DFT results

LaCdGeI (R-3m) by PET-OMat-S+D3(BJ) (machine-learned potential) => lowest ω<sub>opt</sub>(Γ) (< 0 if imaginary) 13.01 cm-1
C34H42N6NiS4 (P-1), at 1.5 GPa by r2SCAN+D3(BJ) => lowest ω<sub>opt</sub>(Γ) (< 0 if imaginary) 38.14 cm-1
FeZn<sub>7</sub> (Fm-3m, no. 225) by MACE-MPA-0 (machine-learned potential) => lowest ω<sub>opt</sub>(Γ) (< 0 if imaginary) 89.93 cm-1
Nb<sub>3</sub>S<sub>4</sub>Se<sub>4</sub>Ti (P3m1, no. 156) by rVV10 => lowest ω<sub>opt</sub>(Γ) (< 0 if imaginary) 12.83 cm-1